Computed values

| Compound | Symmetry | System | Functional | Remark | Result |
|---|---|---|---|---|---|
| H2S adsorbed at the bare (0001) face of β-Si3N4 | - | non-dissociative adsorption, θ = 0.67 nm⁻² | RPA@PBEsol//r²SCAN+rVV10 | not checked against measurements; the surface is metastable, as it has a lower form; at best metastable, as a reacted form is lower in r2SCAN+rVV10 | E_slab+ads − E_slab − E_ads,free -1.32 eV |
| hydroxylated wurtzite ZnO(0001) (5.6 bridging OH/nm²) | - | Zn atom (in C2H5O3Zn; bonded to O, and to 2 O of the surface) of the adsorbed product of the step O-ZnEt* + O3 → O-Zn(OOOEt)* (earlier: ZnEt2 binds at O-H and loses Et as C2H6), at a coverage of 0.92/nm² | r²SCAN+rVV10 | the slab has an unscreened polarization field; the product may have lower forms | length of the Zn–O bond 1.86 Å; minimum Zn–O bond distance to the substrate 1.83 Å; Zn-O bond length to surface (max) 1.98 Å; vertical position with respect to the top non-H surface atom prior to adsorption 1.3 Å |
| the aqueous cleavage of the In-O bond of In(OH)2(H2O)-OGa(OH)2(H2O) (a cluster model of an oxide of In, Ga, Zn or Sn, such as IGZO or ITO) by oxalic acid | - | 3 further explicit waters, etchant at 1 mol/L, a path on which the metal first binds the new group | PBE0-D3(BJ)/SMD//B3LYP-D4 | this method missed its lab check; the metal has fewer neighbors than in many solids, so may react far more easily than its film; the metal may hold too few waters; ωB97M-V's barriers on metals are below measured ones; forms with a further bridge, which can be much lower, were left out | Δ‡G at 25 °C (greatest increase from the reactants or any preceding local minimum) 63.5 kJ/mol; log10 k (Eyring, per bond, k in s⁻¹, 25 °C, 1 M etchant) 1.7 |
| monoclinic HfO2 (P21/c) alloyed with In and Ta at 3.12% and 3.12% of the metal sites, respectively | - | 0 GPa, Hf30InTaO64 quasirandom supercell, single configuration | r²SCAN+rVV10 | - | mass per unit volume 10.120 g/cm³; effective polar phonon frequency 344 cm⁻¹ |
| dissociation of adsorbed SiH3CH3 into adsorbed SiH2CH3 and H on Cu(111) | - | - | harmonic transition-state theory on RPBE//rev-vdW-DF2 | - | log10 of the backward rate constant in site⁻¹ s⁻¹ at 300 °C and unit coverages 9.3; log10 of the probability of reaction per surface impingement from the gas at 300 °C -6.6 |
| HfO2:Al (Pca2₁, 6.25% cation-site substitution, 1.56% of O sites vacant for charge balance) | - | uniform switching through the tetragonal structure, (111) film, ε_biax = +1%, one quasirandom Hf30Al2O63 cell | r²SCAN+rVV10 | not checked against measurements; the tetragonal structure is distorted | switching barrier Eb 60.3 meV per formula unit; energy of the polarization-reversed state with respect to the starting state, for a fixed dopant arrangement 40.9 meV per formula unit; half of the polarisation reversal 2P_s along the c-axis 42.1 μC/cm²; out-of-plane spontaneous polarization 24.3 μC/cm² |
| amorphous HfO2 with 6.7×10¹⁴ OH/cm² | - | reaction [C4H9S]* + MoCl5 → Cl* + [C4H9S]MoCl4 at a full inhibitor layer of butanethiol (bound by BuSH + OH* → C4H9S* + H2O; 3.3 per nm²), 1.19 nm² of surface per supercell | HSE06-D3(BJ)//r²SCAN+rVV10 | not checked against measurements; one patch of a glass that a learned potential made; the separated products may be too high | energy of the separated products relative to the separated reactants -0.73 eV |
| the gas-phase dissociation NiHF → NiH + F | - | - | B2GP-PLYP-D3(BJ)//ωB97X-D3(BJ) | not checked against measurements; spin-contaminated | BDE(0 K) 4.74 eV |
| 5-layer stack of WSe2 in AbA CaC BcB CbC BcB stacking | - | sites labeled bottom to top, uppercase for anions and lowercase for cations | optB86b-vdW | not checked against measurements | V_2 − V_1 (mean electrostatic potential at each layer's atoms, layers numbered from the bottom) 58.5 mV; V_3 − V_2 (mean electrostatic potential at each layer's atoms, layers numbered from the bottom) 50.1 mV; V_4 − V_3 (mean electrostatic potential at each layer's atoms, layers numbered from the bottom) 0.5 mV; V_5 − V_4 (mean electrostatic potential at each layer's atoms, layers numbered from the bottom) -8.8 mV |
| the reaction O2* → 2 O* on Si-terminated NbSi2(10-12) | - | - | harmonic transition-state theory on RPBE//rev-vdW-DF2 | it probably has a faster way to split; no saddle, as the path falls straight to the products | log10 kf(200 °C) in s⁻¹ 12.2; log10 kf(300 °C) in s⁻¹ 12.3; log10 kf(400 °C) in s⁻¹ 12.3; log10 of the probability of reaction per surface impingement from the gas at 300 °C 0.0 |
| fcc Ir(111) / 1 atomic plane of bcc Mo(110) / fcc Ir(111) junction | - | lowest layer named first, shared in-plane supercell holding 15:14:15 surface cells, peak strain 1.4%, angle between close-packed rows across the lower interface 11°, across the upper 11°, metal on the two sides in twinned orientations | PBEsol + Landauer transport | the same calculation in r2SCAN missed its lab check on sharp joins of pure metals; an idealized interface; a layer is distorted or partly rebuilt | ASR (area-specific resistance) 0.806 fΩ m²; mean electron reflectance 60.6 %; area-normalised Landauer conductance, G/A 0.7520 ×10¹⁵ S/m² |
| amorphous Al2O3 with 7.2×10¹⁴ OH/cm² | - | reaction Ru(C6H6)(chd) → Ru(C6H6)* + chd (with further changes of bonds; Ru(C6H6)(chd) = (benzene)(1,3-cyclohexadiene)ruthenium), 1.11 nm² of surface per supercell | optB88-vdW//r²SCAN+rVV10 | r2SCAN+rVV10 missed its lab check on barriers; a lower path may exist; crowded by its periodic images; one patch of a glass that a learned potential made; other bonds change too; the slab has a lower form | apparent barrier (transition state vs. separated reactants) 0.88 eV |
| amorphous SiO2 with 4.1×10¹⁴ OH/cm² | - | reaction O-[C4H12NSi]* + HfCl4 → O-HfCl3* + [C4H12NSi]Cl at a full inhibitor layer of bis(dimethylamino)dimethylsilane (bound by SiMe2(NMe2)2 + H* → SiC4H12N* + C2H7N; 2.1 per nm²), less one molecule per cell,, A = 1.45 nm², P = 10 Pa | transition-state theory on rev-vdW-DF2//r²SCAN+rVV10 | not checked against measurements; one patch of a glass that a learned potential made; the reference layer relaxed to a lower form; the slab has a lower form; with estimated vibrations | common logarithm of the forward reaction rate coefficient (per second, from the adsorbed state) at 250 °C -3.0 |
| an intermediate of the gas-phase ligand exchange RhCp(CO)2 + Al(CH3)3 → Rh(CH3)(CO)2 + Al(CH3)2Cp | - | singlet, with both the old and the new bonds, off the path | PW6B95-D3(BJ)//ωB97X-D3(BJ) | not checked against measurements | 298 K enthalpy referenced to the isolated reactants 15.8 kJ/mol |
| amorphous In-Ga-Zn oxide (In:Ga:Zn = 1:1:4) | - | Zn atom (bonded to 4 O; 3.70 Å from the defect) at an O vacancy (charge +2; the missing O was bonded to 1 In, 1 Ga and 1 Zn; nearest metals Ga at 1.9 Å, In at 2.1 Å, Zn at 2.3 Å, Zn at 3.2 Å and Zn at 3.3 Å) | HSE06 on r²SCAN geometries | such values missed their lab check; a learned potential made the glass; includes a lasting rearrangement of the glass | nuclear quadrupole coupling constant C_Q of ⁶⁷Zn 24.0 MHz |
| dissociative electron attachment to gas-phase Co(OAc) giving OAc⁻ and Co | - | - | ωB97M-V//ωB97X-D3(BJ) | not checked against measurements | minimum energy thermochemically required for the reaction at 0 K 0.87 eV |
| diamond cubic silicon | Fd-3m | platinum substitutional adjacent to a nitrogen substitutional (Pt(Si)–N(Si)), charge 0, spin 1/2, about C1 symmetry, nucleus: Si with 4 Si at 2.35 to 2.36 Å, 5.98 Å from the atom with the most spin | HSE06 | this charge is never the stable one; the isotropic part lacks core polarization | ²⁹Si a_iso -28.1 MHz; ²⁹Si anisotropic hyperfine parameter b (with A∥ = a + 2b) -3.93 MHz |
| W (tungsten) | Im-3m | unsupported 2.92-nm-thick nanosheet with (110) faces, made, [001] transport, 13 ML slab, 300 K | RPBE on rescaled r²SCAN geometries | not checked against measurements | width-normalized ballistic conductance at ΔEF = -0.2 eV 35.1 G₀/nm; width-normalized ballistic conductance at ΔEF = -0.1 eV 35.2 G₀/nm; width-normalized ballistic conductance at ΔEF = +0.1 eV 40.4 G₀/nm; width-normalized ballistic conductance at ΔEF = +0.2 eV 43.8 G₀/nm |
| Al(CH3CH(CH2)CH3)2F → Al(CH3CH(CH2)CH3)2 + F (all species adsorbed, Al3Ti(110), Al termination) | - | - | harmonic transition-state theory on rev-vdW-DF2 | this method missed its lab check on barriers; only an estimate, as no saddle converged | log10 kf(200 °C) in s⁻¹ 7.7; log10 kf(300 °C) in s⁻¹ 8.7; log10 kf(400 °C) in s⁻¹ 9.4; log10 of the backward rate constant in site⁻¹ s⁻¹ at 300 °C and unit coverages 11.1; log10 of the probability of reaction per surface impingement from the gas at 300 °C 0.0 |
| supported Ta_3 cluster on bare GaN(10-10) | - | most stable configuration found, no reaction with the surface | rev-vdW-DF2 | the same calculation in r2SCAN+rVV10 missed its lab check; rests on an intact structure that is metastable against reacting with the surface; the flat form isn't level | binding energy per atom relative to isolated adatoms (positive = bound) -0.02 eV; energy cost of splitting off one atom as an isolated adatom 0.69 eV; E_form per atom (vs. bulk metal) 2.00 eV; binding energy per atom relative to free atoms (positive = bound) 6.26 eV |
| single Rh adatom at a B-type step on Rh(111) with Ti in every other edge site | - | - | transition-state theory on RPBE with PBEsol's prefactor | the same calculation in r2SCAN+rVV10 missed its lab check on barriers; the adatom is metastable, as it's lower once it enters or rearranges the surface; the added element's arrangement is assumed | intralayer hop rate per path on the terrace, 25 °C 1.7e+09 s⁻¹; intralayer hop rate per path on the terrace, 100 °C 7.4e+09 s⁻¹; intralayer hop rate per path on the terrace, 250 °C 3.8e+10 s⁻¹; intralayer hop rate per path on the terrace, 400 °C 9.4e+10 s⁻¹ |
| interstitial F at the (112)[1-10] symmetric tilt grain boundary in C11b MoSi2 | - | 1.22 solute atoms per nm² | LAK + Landauer transport | the same calculation in r2SCAN missed its lab check on pure metals' clean boundaries; may not be converged; sensitive to the cell, as the crystal has few channels | excess specific resistance relative to the clean boundary -6.3 fΩ m²; ASR (area-specific resistance) 9.98 fΩ m²; mean electron reflectance 53.7 %; area-normalised Landauer conductance, G/A 0.05380 ×10¹⁵ S/m² |
| stack of two identically oriented WS2 monolayers gliding from the AbA BcB to the AbA CaC arrangement | - | 0.5 GPa out-of-plane compression, bottom-to-top site notation, anions capitalized | rev-vdW-DF2 | not checked against measurements; sensitive to the choice of valence shells | EDW (shear wall, FK model) 1.084 eV/nm; tensile domain wall energy γDW from the Frenkel-Kontorova model 1.723 eV/nm; Frenkel–Kontorova width of a tensile-type domain wall 6.10 nm |
| amorphous 1:3:6 indium-gallium-zinc oxide | - | O atom (bonded to 1 In, 1 Ga and 2 Zn; 3.99 Å from the defect) at interstitial H (charge -1; as a hydroxyl; nearest metals Zn at 2.5 Å, Ga at 2.5 Å, In at 2.6 Å, Zn at 2.6 Å and Zn at 2.9 Å) | LAK on r²SCAN geometries | such values missed their lab check; a learned potential made the glass; metals trap two of the electrons, and in HSE06 such forms are almost never as stable as charge +1; includes a lasting rearrangement of the glass | ¹⁷O quadrupolar coupling constant C_Q -2.56 MHz |